Calculated properties

ZrTa₂B₆ (space group P6/mmm, #191) (temperature: 1600) was studied in PET-MAD, where its thermal expansion anisotropy (α_max − α_min along the cell axes) from 300 K to 1600 K in MD with a universal potential equals 0.1 ×10⁻⁶ K⁻¹.